Simulation summary

When C12H12CoS (space group C2) is calculated with r2SCAN + SOC, the valence spin splitting is 0.00 meV, the conduction spin splitting is 19 meV and the conduction spin splitting coefficient α is 0.11 eV Å.
When PbAs2O4 (space group P21/c) is calculated with r2SCAN + SOC, the valence spin splitting is 0.00 meV, the valence spin splitting coefficient α is 0.00 eV Å, the conduction spin splitting is 0.00 meV and the conduction spin splitting coefficient α is 0.00 eV Å.
We ran r2SCAN + SOC on hexagonal perovskite BaLa4Ti4O15 and found that its valence spin splitting is 0.00 meV, its valence spin splitting coefficient α is 0.00 eV Å, its conduction spin splitting is 0.00 meV and its conduction spin splitting coefficient α is 0.00 eV Å.
We ran r2SCAN + SOC on Ca5GeSb2 (space group Pnma) and found that its valence spin splitting is 0.00 meV, its valence spin splitting coefficient α is 0.00 eV Å, its conduction spin splitting is 0.00 meV and its conduction spin splitting coefficient α is 0.00 eV Å.
We ran r2SCAN + SOC on CuInSb2S5 (space group Cmc21) and found that its valence spin splitting is 0.00 meV, its valence spin splitting coefficient α is 0.11 eV Å, its conduction spin splitting is 0.00 meV and its conduction spin splitting coefficient α is 0.14 eV Å.
When ThNI (space group P4/nmm) is calculated with r2SCAN + SOC, the valence spin splitting is 0.00 meV, the valence spin splitting coefficient α is 0.00 eV Å, the conduction spin splitting is 0.00 meV and the conduction spin splitting coefficient α is 0.00 eV Å.
When BaNbAsO6 (space group P312) is calculated with r2SCAN + SOC, the valence spin splitting is 7 meV, the valence spin splitting coefficient α is 0.13 eV Å and the conduction spin splitting is 0.00 meV.
We ran r2SCAN + SOC on Ba2AlTaS6 (space group R-3m) and found that its valence spin splitting is 0.00 meV, its valence spin splitting coefficient α is 0.00 eV Å, its conduction spin splitting is 0.00 meV and its conduction spin splitting coefficient α is 0.00 eV Å.
When KBe2AlF8 (space group R-3m) is calculated with r2SCAN + SOC, the valence spin splitting is 0.00 meV, the valence spin splitting coefficient α is 0.00 eV Å, the conduction spin splitting is 0.00 meV and the conduction spin splitting coefficient α is 0.00 eV Å.
When La4N2S3 (space group C2/m) is calculated with r2SCAN + SOC, the valence spin splitting is 0.00 meV, the valence spin splitting coefficient α is 0.00 eV Å, the conduction spin splitting is 0.00 meV and the conduction spin splitting coefficient α is 0.00 eV Å.
We ran r2SCAN + SOC on NaAg2AcCl6 (space group R3) and found that its valence spin splitting is 1 meV, its valence spin splitting coefficient α is 0.05 eV Å and its conduction spin splitting is 0.00 meV.
When C14H8AgN3O3 (space group P-1) is calculated with r2SCAN + SOC, the valence spin splitting is 0.00 meV, the valence spin splitting coefficient α is 0.00 eV Å, the conduction spin splitting is 0.00 meV and the conduction spin splitting coefficient α is 0.00 eV Å.
We ran r2SCAN + SOC on Ba4SrTe5 (space group R-3m) and found that its valence spin splitting is 0.00 meV, its valence spin splitting coefficient α is 0.00 eV Å, its conduction spin splitting is 0.00 meV and its conduction spin splitting coefficient α is 0.00 eV Å.
We ran r2SCAN + SOC on Rb2TlBr5 (space group I4mm) and found that its valence spin splitting is 51 meV, its conduction spin splitting is 0.00 meV and its conduction spin splitting coefficient α is 0.12 eV Å.
We ran r2SCAN + SOC on delafossite AgGaO2 (space group R-3m) and found that its valence spin splitting is 0.00 meV, its valence spin splitting coefficient α is 0.00 eV Å, its conduction spin splitting is 0.00 meV and its conduction spin splitting coefficient α is 0.00 eV Å.
We ran r2SCAN + SOC on Ca4SiN4 (space group P21/c) and found that its valence spin splitting is 0.00 meV, its valence spin splitting coefficient α is 0.00 eV Å, its conduction spin splitting is 0.00 meV and its conduction spin splitting coefficient α is 0.00 eV Å.
When Sr3As2O (space group Pbam) is calculated with r2SCAN + SOC, the valence spin splitting is 0.00 meV, the valence spin splitting coefficient α is 0.00 eV Å, the conduction spin splitting is 0.00 meV and the conduction spin splitting coefficient α is 0.00 eV Å.
We ran r2SCAN + SOC on AcSbO2Se (space group Cmcm) and found that its valence spin splitting is 0.00 meV, its valence spin splitting coefficient α is 0.00 eV Å, its conduction spin splitting is 0.00 meV and its conduction spin splitting coefficient α is 0.00 eV Å.
We ran r2SCAN + SOC on double perovskite Ba2CdWO6 (space group Fm-3m) and found that its valence spin splitting is 0.00 meV, its valence spin splitting coefficient α is 0.00 eV Å, its conduction spin splitting is 0.00 meV and its conduction spin splitting coefficient α is 0.00 eV Å.
We ran r2SCAN + SOC on C3H8ClNO4 (space group P21/c) and found that its valence spin splitting is 0.00 meV, its valence spin splitting coefficient α is 0.00 eV Å, its conduction spin splitting is 0.00 meV and its conduction spin splitting coefficient α is 0.00 eV Å.
When Tl5SbS4Cl2 (space group Amm2) is calculated with r2SCAN + SOC, the valence spin splitting is 0.00 meV and the conduction spin splitting is 0.00 meV.
We ran r2SCAN + SOC on K2TaVO6 (space group P4mm) and found that its valence spin splitting is 0.00 meV and its conduction spin splitting is 0.00 meV.
We ran r2SCAN + SOC on FrPbF5 (space group Imma) and found that its valence spin splitting is 0.00 meV, its valence spin splitting coefficient α is 0.00 eV Å, its conduction spin splitting is 0.00 meV and its conduction spin splitting coefficient α is 0.00 eV Å.
When UOCl4 (space group I4/m) is calculated with r2SCAN + SOC, the valence spin splitting is 0.00 meV, the valence spin splitting coefficient α is 0.00 eV Å, the conduction spin splitting is 0.00 meV and the conduction spin splitting coefficient α is 0.00 eV Å.